Li2Ti4O9 [P-3c1, No. 165], element: O; r2SCAN, initial state alone; mean initial-state O 1s core-level binding energy 526.25 eV; range of initial-state O 1s binding energies across sites 0.11 eV